DFT results

GGA-PBE run on PtSi4 (platinum silicide) (P4/nbm), -4.5% axial strain along [100] at fixed cross-section finished: ⟨d_NN⟩ = 2.470 Å, minimum first-shell distance around Si = 2.470 Å, maximum first-shell bond length around silicon = 3.179 Å
GGA-PBEsol run on Ag2ZnSnS4 (I-42m), +2.4% biaxial strain in the (100) plane, other dimensions held finished: ⟨d_NN⟩ = 2.431 Å, minimum first-shell distance around Zn = 2.381 Å, maximum first-shell bond length around zinc = 2.381 Å
rev-vdW-DF2 run on ordered Sn0.375Ge0.625Se0.875Te0.125 (Pm), +3.6% shear deformation between [100] and [010] finished: ⟨d_NN⟩ = 2.647 Å, minimum first-shell distance around Se = 2.556 Å, maximum first-shell bond length around selenium = 2.825 Å
GGA-PBE run on SnCuO2 (tin copper oxide), 2D form, +1.5% in-plane uniaxial strain perpendicular to the shortest lattice vector finished: ⟨d_NN⟩ = 2.030 Å, geometric thickness (center to center of the outermost atoms) = 1.535 Å, minimum first-shell distance around O = 1.944 Å, maximum first-shell bond length around oxygen = 1.979 Å, in-plane transverse strain = -0.933 %
GGA-PBEsol run on HfPt3Se8 (hafnium platinum selenide), 2D form, +1.6% in-plane biaxial strain finished: ⟨d_NN⟩ = 2.525 Å, geometric thickness (center to center of the outermost atoms) = 3.118 Å, minimum first-shell distance around Hf = 2.668 Å, maximum first-shell bond length around hafnium = 2.675 Å
GGA-PBEsol run on rutile tin(IV) oxide (P4_2/mnm), +2.25% shear deformation between [100] and [001] finished: ⟨d_NN⟩ = 2.064 Å, minimum first-shell distance around Sn = 2.064 Å, maximum first-shell bond length around tin = 2.082 Å
GGA-PBEsol run on AsNbSe4, 2D form finished: ⟨d_NN⟩ = 2.527 Å, geometric thickness (center to center of the outermost atoms) = 3.416 Å, cell length a = 3.454 Å, cell parameter along the b axis = 6.324 Å, average distance from the Se site to the atoms in its nearest-neighbour shell = 2.585 Å
GGA-PBE run on Ni3Cu3Sn2 (Amm2), +2.4% biaxial strain in the (100) plane, other dimensions held finished: ⟨d_NN⟩ = 2.613 Å, minimum first-shell distance around Ni = 2.613 Å, maximum first-shell bond length around nickel = 2.933 Å
PBE+D3(BJ) run on ordered W0.5Mo0.5S2 (P-6m2), +5.4% shear deformation between [1-100] and [0001] finished: ⟨d_NN⟩ = 2.401 Å, minimum first-shell distance around W = 2.404 Å, maximum first-shell bond length around tungsten = 2.410 Å
GGA-PBE run on Cu6SbAsS8 (Pm), +2.4% biaxial strain in the (100) plane, other dimensions held finished: ⟨d_NN⟩ = 2.342 Å, minimum first-shell distance around Cu = 2.321 Å, maximum first-shell bond length around copper = 2.379 Å
GGA-PBEsol run on CuTaS3 (copper tantalum sulfide) (Amm2), fixed NaTaS3 cell finished: ⟨d_NN⟩ = 2.314 Å, mean distance between the copper site and the 11 closest atoms = 3.196 Å
GGA-PBEsol run on RbB3C5 (Amm2), fixed CsB3C5 cell finished: ⟨d_NN⟩ = 1.660 Å, mean distance between the rubidium site and the 12 closest atoms = 3.389 Å
r²SCAN run on Ag-Cu-Al compound Ag2Cu2Al3 (I4mm), (001) plane strained biaxially by +1%, remaining dimensions unchanged finished: ⟨d_NN⟩ = 2.602 Å, minimum first-shell distance around Cu = 2.497 Å, maximum first-shell bond length around copper = 2.797 Å
GGA-PBEsol run on NiCoB2 (nickel cobalt boride) (P2_1/m), -1.5% axial strain along [100] at fixed cross-section finished: ⟨d_NN⟩ = 1.923 Å, minimum first-shell distance around Co = 2.060 Å, maximum first-shell bond length around cobalt = 2.128 Å
r²SCAN run on scandium orthotantalate (Pc), (010) plane strained biaxially by +2%, remaining dimensions unchanged finished: ⟨d_NN⟩ = 1.988 Å, minimum first-shell distance around Sc = 2.100 Å, maximum first-shell bond length around scandium = 2.317 Å
rev-vdW-DF2 run on HfTaSe4 (hafnium tantalum selenide) (P-3m1), +1.2% shear deformation between [11-20] and [0001] finished: ⟨d_NN⟩ = 2.638 Å, minimum first-shell distance around Ta = 2.627 Å, maximum first-shell bond length around tantalum = 2.629 Å
GGA-PBE run on alpha-quartz silicon(IV) oxide (P3_221), (0001) plane strained biaxially by +3%, remaining dimensions unchanged finished: ⟨d_NN⟩ = 1.629 Å, minimum first-shell distance around O = 1.629 Å, maximum first-shell bond length around oxygen = 1.630 Å
GGA-PBEsol run on In5AlP3As3 (P3m1), +3.6% shear deformation between [11-20] and [1-100] finished: ⟨d_NN⟩ = 2.531 Å, minimum first-shell distance around P = 2.538 Å, maximum first-shell bond length around phosphorus = 2.568 Å
GGA-PBE run on ordered Ge0.5Si0.5O2 (P2), fixed TiSiO4 cell finished: ⟨d_NN⟩ = 1.688 Å, mean distance between the germanium site and the 4 closest atoms = 1.779 Å
GGA-PBEsol run on InNbC2 (P63mc), -4.5% biaxial strain in the (0001) plane, other dimensions held finished: ⟨d_NN⟩ = 2.000 Å, minimum first-shell distance around In = 2.117 Å, maximum first-shell bond length around indium = 2.202 Å
GGA-PBEsol run on ordered Ge0.375Si0.625 (Cm), +3% axial strain along [100] at fixed cross-section finished: ⟨d_NN⟩ = 2.385 Å, minimum first-shell distance around Si = 2.359 Å, maximum first-shell bond length around silicon = 2.449 Å
GGA-PBEsol run on HfGeO4 (I-4m2), on the lattice of HfTiO4 finished: ⟨d_NN⟩ = 1.947 Å, mean distance between the germanium site and the 6 closest atoms = 1.952 Å
GGA-PBEsol run on ordered Pt2Ge0.5Si0.5 (P-6m2), fixed Co4GeSi cell finished: ⟨d_NN⟩ = 2.308 Å, average distance from the Pt site to the atoms in its nearest-neighbour shell = 2.504 Å
GGA-PBEsol run on ordered W0.8Mo0.2N (P-6m2), +3% axial strain along [0001] at fixed cross-section finished: ⟨d_NN⟩ = 2.195 Å, minimum first-shell distance around N = 2.160 Å, maximum first-shell bond length around nitrogen = 2.259 Å